DFT results

Calculations on tetragonal Ce1 In5 Pd1 (#123) with DFT (r2SCAN) yield a cell volume per atom of 24 A^3/atom.
With DFT (r2SCAN), we obtain for monoclinic Ni2 Y1 Zr1 (#11) a ⟨q_Bader⟩(Y) of 1.52 e, a ⟨q_Bader⟩(Zr) of 1.35 e and a ⟨q_Bader⟩(Ni) of -1.43 e.